{"formula": "In2Sb4S8ClF", "sg": "Cm", "xc": "SOGGA11", "remark": "doubtful: it includes the strain energy of another functional's geometry", "formation energy per atom [eV atom⁻¹]": -0.40}
{"formula": "Ba2Ga3Sn", "sg": "Pmm2", "case": "Sn_Ga^0 defect (next to 2 Ga and 1 Sn), relative to the pure elements, supercell of 24 atoms", "xc": "DFT-HSE06", "remark": "doubtful: it includes the strain energy of another functional's geometry", "formation enthalpy [eV]": -0.08}
{"formula": "La10N2O4Se7S", "sg": "Cm", "xc": "SevenNet-0 (machine-learned potential)", "GH [GPa]": 31.14, "Hill Young's modulus EH [GPa]": 80.52, "ω_max(Γ) of the simulation cell [cm-1]": 461.2, "formation energy referenced to the C2/m phases of La5NO2S4 and La5NO2Se4 [meV atom⁻¹]": -4.996, "VRH Poisson's ratio": 0.293, "longitudinal sound speed in the polycrystalline material [km/s]": 4.204}
{"formula": "BaCaZnSe3", "sg": "Cmcm", "xc": "DFT-HSE06", "calculated width of the largest electronic gap close to EF [eV]": 2.771, "calculated energy separation between the highest filled and lowest empty states [eV]": 2.771}
{"formula": "MoPt4Ni3", "sg": "C2/m", "case": "Cu_Ni defect (next to 4 Mo and 8 Pt), 1 in every 12 substituted", "xc": "HSEsol", "largest local spin magnetic moment μ_spin [Bohr magnetons]": 1.377}
{"formula": "K2TiS3", "sg": "C2/c", "case": "neutral Ti vacancy, 24-atom cell, from the pure elements", "xc": "AM05", "remark": "doubtful: it includes the strain energy of another functional's geometry", "formation enthalpy [eV]": 5.62}
{"formula": "YAgS2", "sg": "P2/m", "case": "(100) facet, 6.5 Å slab", "xc": "N12", "ionization potential (IP) [eV]": 4.82}
{"formula": "Ir2PdSi2", "sg": "P4/mbm", "case": "Va_Ir^0 defect, relative to the pure elements, supercell of 40 atoms", "xc": "DFT-HSE06", "remark": "doubtful: it includes the strain energy of another functional's geometry", "formation enthalpy [eV]": 1.51}
{"formula": "Mg4Au3Ge", "sg": "P4/mmm", "case": "Mg_Au^0 defect (next to 6 Au and 8 Mg), 32 atoms per supercell", "xc": "DFT-PBEsol", "mean density of states in a window of roughly ±0.4 eV centred on EF [states/eV per atom]": 0.286}
{"formula": "Ag5In3", "sg": "Cmmm", "xc": "DFT-r2SCAN", "mean density of states in a window of roughly ±0.4 eV centred on EF [states/eV per atom]": 0.299}
{"formula": "Mg3Ga2Al", "case": "(010)-oriented film, film thickness ca. 7 Å, Miller indices {001} referred to the underlying tetragonal lattice", "xc": "r2SCAN-L", "WF [eV]": 3.53}
{"formula": "K2Cu3Ge5O14", "sg": "P-1", "case": "Ga_Ge defect (site 3 of 3), 1 in every 5 substituted", "xc": "HSEsol", "calculated energy separation between the highest filled and lowest empty states [eV]": 1.153, "net spin magnetisation per cell [Bohr magnetons]": 2, "largest local spin magnetic moment μ_spin [Bohr magnetons]": 0.716}
{"formula": "La8Si5As", "sg": "I-4", "case": "neutral Si vacancy (site 1 of 2), 28-atom cell", "xc": "r2SCAN+SOC", "mean density of states in a window of roughly ±0.4 eV centred on EF [states/eV per atom]": 0.783}
{"formula": "Hf3Ti2Ge3", "sg": "P63/mcm", "xc": "DFT-HSE06", "mean density of states in a window of roughly ±0.4 eV centred on EF [states/eV per atom]": 0.381}
{"formula": "Co3Ga3Ge", "sg": "R-3m", "case": "neutral Ga vacancy, 28-atom cell, from the pure elements", "xc": "PET-OMat-S (machine-learned potential)", "formation enthalpy [eV]": 1.19}
{"formula": "ScRhPtZn", "sg": "F-43m", "xc": "DFT-r2SCAN", "formation energy per atom [eV atom⁻¹]": -0.94}
{"formula": "Ga7Te10", "sg": "R32", "case": "I_Te defect (site 1 of 5), 1 in every 20 substituted", "xc": "DFT-r2SCAN", "cell length a [Å]": 14.61, "c [Å]": 18.16, "avg. dopant–NN distance (3 neighbors) [Å]": 2.892, "volumetric strain based on volume per atom [%]": 1.054}
{"formula": "magnesium orthovanadate", "sg": "Cmce", "case": "Na_Mg defect (site 2 of 2), 1 in every 6 substituted", "xc": "DFT-PBEsol", "net spin magnetisation per cell [Bohr magnetons]": 1, "largest local spin magnetic moment μ_spin [Bohr magnetons]": 0.159}
{"formula": "YPtAs", "sg": "P63/mmc", "case": "Ca_Y defect (site 2 of 2), Ca doping level: 25%", "xc": "DFT-r2SCAN", "cell length a [Å]": 4.256, "c [Å]": 15.69, "avg. dopant–NN distance (12 neighbors) [Å]": 3.208, "volumetric strain based on volume per atom [%]": 1.585}
{"formula": "Sc4Ru3Co", "sg": "I4/mmm", "case": "(100) facet, 8.9 Å slab", "xc": "DFT-HSE06", "calculated E_gap [eV]": 0.00}
{"formula": "nickel metavanadate", "sg": "Amm2", "xc": "DFT-r2SCAN", "harmonic average of the effective mass of holes over crystal directions [m_0]": 1.705, "largest local spin magnetic moment μ_spin [Bohr magnetons]": 1.644}
{"formula": "cesium borohydride", "sg": "F-43m", "case": "(110) facet, 12.8 Å slab", "xc": "DFT-HSE06", "surface energy σ [J/m^2]": 0.17}
{"formula": "Pd2AuAgSn4", "sg": "P-3m1", "case": "C_i^0 defect, relative to the pure elements, supercell of 32 atoms", "xc": "r2SCAN+SOC", "remark": "doubtful: it includes the strain energy of another functional's geometry", "formation enthalpy [eV]": 3.79}
{"formula": "AgAl5", "sg": "P-3m1", "case": "Ni substituting for Al (site 1 of 3), 1 in 20", "xc": "DFT-PBEsol", "substitution energy [eV]": -0.84}
{"formula": "AsS2", "sg": "P21", "case": "Ni_S defect (site 4 of 8), 1 in every 16 substituted", "xc": "DD-RSH-CAM", "calculated width of the largest electronic gap close to EF [eV]": 1.948, "calculated energy separation between the highest filled and lowest empty states [eV]": 1.948}
{"formula": "PtCo2NiIrAl5", "sg": "Cm", "xc": "DFT-r2SCAN", "remark": "doubtful", "mean atomic volume [A^3/atom]": 12.7}
{"formula": "Nb2W4Mo3", "sg": "P-3m1", "xc": "DFT-PBEsol", "mean density of states in a window of roughly ±0.2 eV centred on EF [states/eV per atom]": 0.499}
{"formula": "ZrGaSe", "sg": "P4/nmm", "xc": "DFT (LDA)", "mean density of states in a window of roughly ±0.2 eV centred on EF [states/eV per atom]": 0.516}
{"formula": "Fr2ThI6", "sg": "P-3m1", "case": "(10-10) facet, 14.5 Å slab", "xc": "TASK", "electron affinity χ [eV]": 1.99}
{"formula": "TiNbO4", "sg": "Pmma", "xc": "N12", "net magnetic moment μ [μB per atom]": 0.08}
{"formula": "Ni3Ge2", "sg": "R-3m", "case": "(0001) surface, 18.3 Å film", "xc": "TASK", "WF [eV]": 4.50}
{"formula": "Zr3PtPd2Al3", "sg": "P-62m", "case": "(10-10) surface, 17.9 Å film", "xc": "DFT-PBEsol", "calculated E_gap [eV]": 0.00}